Simulation summary

Formula; Case; Method; Remark; Minimum C–H bond length [Å]; Largest bond length d(C–H) [Å]; Interatomic distance between bonded C and O atoms [Å]; d(C–C) [Å]; z − z(top heavy atom of the adsorbate-free surface) [Å]
hydroxylated monoclinic ZrO2(-111), with 4.5 bridging OH per nm²; "C atom (bonded to 2 H, O and C; one of 3 alike) of intact adsorbed (3-aminopropyl)triethoxysilane, coverage 0.75 per nm²"; r²SCAN+rVV10; a bond of the surface opens; 1.09; 1.10; 1.43; 1.51; 2.5